Computed values

With r2SCAN+rVV10, we obtain for a C atom (bonded to 2 H, N and C; one of 6 alike) of gaseous tris(diethylamido)gallium (Ga(NEt2)3) (isolated molecule) a bonded C–H distance of 1.10 angstrom, a bonded C–N distance of 1.45 angstrom and a C–C bond length of 1.52 angstrom.
With r2SCAN+rVV10, we obtain for a C atom (bonded to 3 H and Si; one of 3 alike) of intact adsorbed SiMe3(NMe2) on (101)-oriented α-cristobalite SiO₂ with 4.9 × 10¹⁴ surface F atoms/cm² (coverage 0.61 per nm²) a bonded C–H distance of 1.09 angstrom, a bonded C–Si distance of 1.86 angstrom and a vertical offset Δz from the highest non-H atom of the pre-adsorption surface of 1.1 angstrom.